DFT results

Cl4 H2 Si2 (P21/c, No. 14) by SevenNet-0+D3(BJ) (machine-learned potential) -> lowest optical phonon frequency at Γ (imaginary shown as negative) 33.58 cm-1
CO2 phase III, at p = 6 GPa by MACE-MPA-0+D3(BJ) (machine-learned potential) -> lowest optical phonon frequency at Γ (imaginary shown as negative) 111.8 cm-1
C20H10N2 (P-1, No. 2), at p = 1.5 GPa by rVV10 -> lowest optical phonon frequency at Γ (imaginary shown as negative) 50.24 cm-1
Au1 Cu7 (Fm-3m, No. 225) by GFN1-xTB (tight binding) -> lowest optical phonon frequency at Γ (imaginary shown as negative) 63.99 cm-1
Al1 Mo3 (Fm-3m, No. 225) by PET-OMat-S (machine-learned potential) -> lowest optical phonon frequency at Γ (imaginary shown as negative) 161.8 cm-1
Ir3 Ni4 (Imm2, No. 44) by SevenNet-0 (machine-learned potential) -> lowest optical phonon frequency at Γ (imaginary shown as negative) 41.98 cm-1
Ca2WTiO6 (C2/m) by PET-OMat-S (machine-learned potential) -> lowest optical phonon frequency at Γ (imaginary shown as negative) -326.8 cm-1
C2H6N10S2 (P-1, No. 2), at p = 3 GPa by rVV10 -> lowest optical phonon frequency at Γ (imaginary shown as negative) 109.7 cm-1
Mn3 Se4 (Fd-3m, No. 227) by SevenNet-0 (machine-learned potential) (remark: not the ground state) -> lowest optical phonon frequency at Γ (imaginary shown as negative) 63.00 cm-1
C11H12FIN4O3 (P1), at 1 GPa by rVV10 -> lowest optical phonon frequency at Γ (imaginary shown as negative) 47.81 cm-1
Au1 Cs5 O2 Se1 (P4/mmm, No. 123) by MACE-MPA-0 (machine-learned potential) -> lowest optical phonon frequency at Γ (imaginary shown as negative) 18.12 cm-1
MgHgPb2P4 (I-4) by PET-OMAD-S (machine-learned potential) -> lowest optical phonon frequency at Γ (imaginary shown as negative) 42.25 cm-1
Ni4 Pd1 Pt2 (C2/m, No. 12) by PET-OMat-S (machine-learned potential) -> lowest optical phonon frequency at Γ (imaginary shown as negative) 82.82 cm-1
Cd1 Cl6 Cs1 Y1 (P312, No. 149) by MACE-MPA-0 (machine-learned potential) -> lowest optical phonon frequency at Γ (imaginary shown as negative) 38.15 cm-1
Cr3SiP (Cmcm) by SevenNet-0 (machine-learned potential) -> lowest optical phonon frequency at Γ (imaginary shown as negative) 93.41 cm-1
Al2 N1 P1 (Pmn21, No. 31) by SOGGA11 -> lowest optical phonon frequency at Γ (imaginary shown as negative) 80.32 cm-1
Li4UO5 (I4/m), +2.25% biaxial strain in the (001) plane by DFT (PBEsol) -> lowest optical phonon frequency at Γ (imaginary shown as negative) 131.8 cm-1, ε∞ (isotropic average) 4.259, zero-frequency electronic refractive index (directional average) 2.064, double refraction (ne − no) 0.078
Cs2 Lu1 Sc1 Se4 (R-3m, No. 166) by SevenNet-0 (machine-learned potential) -> lowest optical phonon frequency at Γ (imaginary shown as negative) 28.80 cm-1
LiCuSe (P63/mmc) by DFT-LDA (remark: doubtful: it relaxed to a cell whose proportions differ from the given one's by over 8%) -> lowest optical phonon frequency at Γ (imaginary shown as negative) -110.3 cm-1
Ni13 Ti3 (P-6m2, No. 187) by EAM (force field) -> lowest optical phonon frequency at Γ (imaginary shown as negative) 84.54 cm-1
ordered Ga0.5Al0.5As0.75Sb0.25 (P3m1, No. 156) by HISS -> lowest optical phonon frequency at Γ (imaginary shown as negative) 48.49 cm-1
Ni1 Pt6 Rh4 Ru1 (P-1, No. 2) by PET-OMat-S (machine-learned potential) -> lowest optical phonon frequency at Γ (imaginary shown as negative) 79.54 cm-1
AgIn3As2S2 (P-4m2) by DFT (PBEsol) -> lowest optical phonon frequency at Γ (imaginary shown as negative) 35.88 cm-1
Cs1 O2 P1 (P3121, No. 152) by DFT (PBEsol) -> lowest optical phonon frequency at Γ (imaginary shown as negative) 33.70 cm-1, ε∞ (isotropic average) 3.044, zero-frequency electronic refractive index (directional average) 1.745, double refraction (ne − no) 0.037
Al4 As3 In2 N3 (P3m1, No. 156) by PET-OMat-S (machine-learned potential) -> lowest optical phonon frequency at Γ (imaginary shown as negative) 33.98 cm-1
Co7 V1 (P-6m2, No. 187) by SevenNet-l3i5 (machine-learned potential) -> lowest optical phonon frequency at Γ (imaginary shown as negative) 83.00 cm-1
Se6 Ta1 Ti1 Zr1 (P3m1, No. 156) by rVV10 -> lowest optical phonon frequency at Γ (imaginary shown as negative) 21.35 cm-1
Co1 Ir1 Ni5 (I4mm, No. 107) by PET-OMat-S (machine-learned potential) -> lowest optical phonon frequency at Γ (imaginary shown as negative) 79.67 cm-1
Ag1 O2 Sb1 (R-3m, No. 166) by HSE06 hybrid DFT -> lowest optical phonon frequency at Γ (imaginary shown as negative) -114.2 cm-1
B1 Ga2 Mn2 Y2 (C2/m, No. 12) by DFT (PBEsol) -> lowest optical phonon frequency at Γ (imaginary shown as negative) 109.5 cm-1
K3AuS2 (R32) by DFT (PBEsol) -> lowest optical phonon frequency at Γ (imaginary shown as negative) -28.53 cm-1, ε∞ (isotropic average) 3.085, zero-frequency electronic refractive index (directional average) 1.756
PbSrAsSbO6 (F-43m) by MACE-MPA-0 (machine-learned potential) -> lowest optical phonon frequency at Γ (imaginary shown as negative) -156.7 cm-1